At the r²SCAN+rVV10//rev-vdW-DF2 level, SiH3 adsorbed at 2.9 CH2CHCH2 nm⁻² precoverage on the Ni-terminated δ-Ni2Si(100) surface (axes b<a<c) (1.05 nm² cell) (remark: the same calculation in rev-vdW-DF2 missed its lab check on clean surfaces; the layer rearranges into a higher form than its reference, and a lower one may exist) shows a formation energy (against SiH4(g) and H2(g)) of -1.31 eV and a change in adsorption energy from the clean surface (positive if weaker) of 0.88 eV. According to HISS, F interstitial in amorphous Ga-Zn-O (Ga:Zn = 1:2) (at a site where it rests at charge -1 as a fluoride ion, with F bonded to Zn at 2.04 Å, Zn at 2.11 Å, Zn at 2.14 Å, Fermi level at the conduction band minimum, against ½F2) (remark: a learned potential made the glass; not checked against measurements; one site in one model) has a formation energy (charge -1) of -4.22 eV. At the RPBE//rev-vdW-DF2 level, adsorbed CH3CHCH3 on Al-terminated Ni2Al3(10-11) (remark: the same calculation in rev-vdW-DF2 missed its lab check) shows a formation energy (against CH4(g) and H2(g)) of 1.95 eV. At the rev-vdW-DF2 level, AlH(CH3) adsorbed on the Al-terminated Al3Ti(110) surface pre-covered by 15.0 F nm⁻² (1.4 nm² cell) (remark: this method missed its lab check on clean surfaces; the surface itself rearranges; the layer has a lower arrangement that the search missed; may include a further rebuilding of the surface) shows a formation energy (against Al(s) and CH4(g)) of -0.24 eV. According to optB88-vdW//rev-vdW-DF2, CH3O adsorbed on (10-15)-oriented ruthenium after prior adsorption of 1.8 C₅H₅ groups per nm² (1.69 nm² cell) (remark: the same calculation in rev-vdW-DF2 missed its lab check on clean surfaces) has a formation energy (against CH4(g), H2O(g) and H2(g)) of -0.02 eV. At the r²SCAN+rVV10//rev-vdW-DF2 level, SiHI2/C54-TiSi2(111) (Si termination, CH3 precoverage 10.3 nm⁻²) (1.36 nm² cell) (remark: the same calculation in rev-vdW-DF2 missed its lab check on clean surfaces; the surface itself rearranges; includes a transfer of charge that depends on the cell, and is probably overstated; the layer has a lower arrangement that the search missed; may include a further rebuilding of the surface) shows a formation energy (against HI(g), SiH4(g) and H2(g)) of -0.81 eV. According to DD-PBE0, interstitial O in amorphous InGaZnO4 (at a site where it rests at charge 0 as a peroxide ion, with O bonded to Ga at 1.98 Å, Zn at 2.23 Å, In at 2.25 Å, and O bonded to Ga at 1.97 Å, Zn at 2.43 Å, Fermi level at the conduction band minimum, against ½O2) (remark: a learned potential made the glass; not checked against measurements, and a related check on crystals missed; a single hole may be bound too weakly; one site in one model) has a formation energy (charge -1) of -0.47 eV. According to RPBE//rev-vdW-DF2, the Hf(NH2)(HI)I adsorbate on the Hf/N-terminated HfN(100) facet (remark: the same calculation in rev-vdW-DF2 missed its lab check; some starts fell apart, so it may be short-lived) has a formation energy (against Hf(s), HI(g), NH3(g) and H2(g)) of -2.34 eV. At the r²SCAN+rVV10 level, H_i near the a-HfO2/1L-WS2 interface (0.4 Å into the monolayer WS2 from interface 1, bonded to 1 O at charge +1, bonded to 1 Hf at charge -1, Fermi level at the VBM of monolayer WS2, against H2 molecules) (remark: one site in one model; not checked against measurements) shows a formation energy (charge +1) of -1.77 eV and a formation energy (charge 0) of 1.76 eV. At the r2SCAN meta-GGA level, a Si vacancy near the Si2N2O/Si(001) interface (9.0 Å into the Si from interface 2, at a site bonded to 4 Si, Fermi level at the VBM of Si, against Si) (remark: one site in one model; a broken-symmetry spin state; not checked against measurements) shows a formation energy (charge 0) of 3.90 eV. At the HISS level, interstitial O near the interface of Al2O3 on As-terminated In0.5Ga0.5As(001) (8.6 Å into the In0.5Ga0.5As from interface 1, the upper As-terminated (001) face of In0.5Ga0.5As against Al2O3, bonded to 1 As + 1 Ga at charge 0, bonded to 2 Ga + 2 In at charge -2, Fermi level at the VBM of In0.5Ga0.5As, against O2 molecules) (remark: one site in one model; not checked against measurements) shows a formation energy (charge 0) of -1.22 eV. According to optB88-vdW//rev-vdW-DF2, Ir(cyclo[CCHCHCHCH]) adsorbed on Al/Ir-terminated IrAl(110) precovered with 4.9 AlCl per nm² (1.02 nm² cell) (remark: the same calculation in rev-vdW-DF2 missed its lab check on clean surfaces; the layer rearranges into a higher form than its reference, and a lower one may exist; an adsorbed state may be short-lived) has a formation energy (against Ir(s), CH4(g) and H2(g)) of 5.15 eV and a change in adsorption energy from the clean surface (positive if weaker) of -1.09 eV. At the r2SCAN meta-GGA level, O_i near the SiO2/Si(001) interface at a biaxial strain of ε = +1.5% (5.1 Å into the amorphous SiO2 from interface 2, bonded to 1 O + 1 Si at charge 0, bonded to 2 Si at charge -2, Fermi level at the VBM of Si, against O2 molecules) (remark: one site in one model; not checked against measurements) shows a formation energy (charge 0) of 1.34 eV. At the r²SCAN+rVV10//rev-vdW-DF2 level, H adatom on Al/Co-terminated CoAl(110) with 6.6 CH3 per nm² preadsorbed (0.91 nm² cell) (remark: the same calculation in rev-vdW-DF2 missed its lab check on clean surfaces; the slab's lower magnetic state isn't used) shows a formation energy (against H2(g)) of -0.68 eV and a change in adsorption energy from the clean surface (positive if weaker) of 0.17 eV. According to HISS, an O vacancy near the interface of amorphous Al2O3 on ZnO(11-20) (2.3 Å into the amorphous Al2O3 from interface 2, at a site bonded to 3 Al, Fermi level at the VBM of ZnO, against O2 molecules) (remark: one site in one model; a nearby site is lower; a lower state of another sort isn't counted; not converged with the cell's size; a lower structure may be missing; not checked against measurements) has a formation energy (charge +2) of 0.33 eV. According to r2SCAN meta-GGA, interstitial Ga near the interface of amorphous Al2O3 on amorphous InGa3Zn2O8 (6.8 Å into the amorphous InGa3Zn2O8 from interface 1, bonded to 4 O at charge +3, bonded to 1 In + 3 O at charge +1, Fermi level at the VBM of amorphous InGa3Zn2O8, against α-Ga) (remark: one site in one model; not converged with the cell's size; not checked against measurements) has a formation energy (charge +3) of -6.08 eV and a formation energy (charge +1) of -1.81 eV. At the RPBE//rev-vdW-DF2 level, Rh(hfac) adsorbed on Rh(100) (hfac: hexafluoroacetylacetonate) (remark: the same calculation in rev-vdW-DF2 missed its lab check; a bond is so stretched that an adsorbate may be little more than its pieces) shows a formation energy (against Rh(s), H2O(g), CH4(g), HF(g) and H2(g)) of 12.12 eV. According to r2SCAN meta-GGA, a Si vacancy near the interface of HfO2/SiO2 on Si(110) (0.8 Å into the Si from interface 1, the upper (110) face of Si against SiO2, at a site bonded to 1 O + 3 Si, Fermi level at the VBM of Si, against Si) (remark: one site in one model; includes a wider rearrangement of the stack; not checked against measurements) has a formation energy (charge +1) of 2.44 eV, a formation energy (charge 0) of 1.84 eV and a formation energy (charge -2) of 4.13 eV. At the HISS level, chlorine interstitial (Cl_i) in a-In-Ga-Zn-O with In:Ga:Zn = 1:2:1 (at a site where it rests at charge -1 as a chloride ion, with Cl bonded to Ga at 2.39 Å, Zn at 2.43 Å, Fermi level at the conduction band minimum, against ½Cl2) (remark: a learned potential made the glass; not checked against measurements; one site in one model; includes a lasting rearrangement of the glass) shows a formation energy (charge -1) of -1.33 eV. According to HISS, a silicon vacancy near the interface of ZrO2/SiO2 on the (001) surface of Si (1.7 Å into the Si from interface 1, the upper (001) face of Si against SiO2, at a site bonded to 4 Si, Fermi level at the VBM of Si, against Si) (remark: one site in one model; includes a wider rearrangement of the stack; not checked against measurements) has a formation energy (charge 0) of 3.92 eV and a formation energy (charge -1) of 4.76 eV. At the r²SCAN+rVV10//rev-vdW-DF2 level, CH(ads) on Si-terminated t-WSi2(112) (F precoverage = 4.8 nm⁻²) (1.24 nm² cell) (remark: the same calculation in rev-vdW-DF2 missed its lab check on clean surfaces) shows a formation energy (against CH4(g) and H2(g)) of 0.91 eV. At the HSE06 hybrid DFT level, interstitial C near the interface of SiO2 on 4H-SiC(1-100) (1.0 Å into the amorphous SiO2 from interface 2, bonded to 1 C + 1 O at charge +2, bonded to 1 C + 1 O + 1 Si at charge -2, Fermi level at the VBM of 4H-SiC, against graphite) (remark: one site in one model; not checked against measurements) shows a formation energy (charge +2) of 0.76 eV, a formation energy (charge +1) of 1.15 eV and a formation energy (charge -1) of 5.13 eV. According to r²SCAN+rVV10, V_O near the interface of amorphous SiO2 deposited on monolayer MoS2 (4.0 Å into the amorphous SiO2 from interface 2, at a site bonded to 2 Si, Fermi level at the VBM of monolayer MoS2, against O2 molecules) (remark: one site in one model; not checked against measurements) has a formation energy (charge +2) of 7.12 eV, a formation energy (charge +1) of 6.64 eV and a formation energy (charge 0) of 5.90 eV. At the HISS level, Se on Si's site near the interface of pseudomorphic Si0.75Ge0.25 on Si(001) (2.1 Å into the Si0.75Ge0.25 from interface 1, at a site bonded to 4 Si, Fermi level at the VBM of Si0.75Ge0.25, against trigonal Se and Si) (remark: one site in one model; not checked against measurements) shows a formation energy (charge +2) of 0.46 eV, a formation energy (charge +1) of 0.98 eV and a formation energy (charge 0) of 1.90 eV.